DFT results

A neutral vacant Zn site (site 1 of 7) in ordered Hg₀.₁₂₅Zn₀.₈₇₅S₀.₇₅Te₀.₂₅ (P3m1, No. 156) (48-atom cell, from the pure elements) was studied in PET-OMAD-S (machine-learned potential), where its E_form equals 2.1 eV.
VCr₃C₄ (Pmmm, No. 47) was studied in DFT (PBE), where its density of states N(E) averaged over approximately EF ± 0.4 eV equals 0.856 states/eV per atom, its electron spin polarization in an energy window around EF equals 34.09 % and its largest atomic spin magnetic moment equals 1.239 μB.
Within DFT (LDA), ordered Ge₀.₂Si₀.₈ (C2/m, No. 12) (remark: doubtful: it includes the strain energy of another functional's geometry) is found to have a ΔHf of 0.0 eV/atom.
Within LAK, a two-dimensional structure of MoW₂Te₆ (remark: doubtful: it includes the strain energy of another functional's geometry) is found to have an alloy formation energy referenced to the corresponding MoTe₂ and WTe₂ sheets of -1.424 meV/atom.
Mg8TeS3Se4 (R-3m) was studied in DFT (PBEsol), where its polycrystalline transverse sound velocity equals 3.422 km/s and its Debye temperature from elastic constants equals 416.2 K.
P replacing O in rutile titanium dioxide (1 in 16) was studied in DFT (PBEsol), where its net spin magnetic moment per cell equals 1 μB and its largest atomic spin magnetic moment equals 0.329 μB.
Within PET-OMat-S (machine-learned potential), ScInGa2B4N8 (C2) is found to have an atomic volume of 9 Å³ per atom.
Within HSE06@PBE, a sheet of InGaSe2 (C2/m) (2 layers) is found to have a calculated energy band gap of 1.7 eV.
A two-dimensional structure of HfSnSeS₃ was studied in DFT (PBE), where its ΔHf equals -0.9 eV/atom.
Ti₂NO(11-20) (R-3m, No. 166) (7.5 Å film) was studied in DFT (PBEsol), where its mean NN distance equals 2.024 angstrom, its film thickness t from the outermost nuclear positions equals 6.095 angstrom and its minimum atomic pair distance r_min equals 2.001 angstrom.
Within DFT (PBEsol), a neutral vacant Ta site in TaVN₂ (P-6m2, No. 187) (36-atom cell) (remark: doubtful: the average over energy may be far from the value at the Fermi level itself, and can even change the other way) is found to have a density of states N(E) averaged over approximately EF ± 0.4 eV of 0.265 states/eV per atom.
A neutral S vacancy (next to 4 W and 2 Zr) in ZrWS2 (Pmm2) (32-atom cell) was studied in DFT (PBE), where its density of states N(E) averaged over approximately EF ± 0.4 eV equals 0.496 states/eV per atom.